Calculated properties

crystal	space group	method	lowest q = 0 optical phonon frequency ν_opt (minus sign if imaginary) [cm-1]
Hf3Co2Ge3	Cmcm	SevenNet-l3i5 (machine-learned potential)	47.35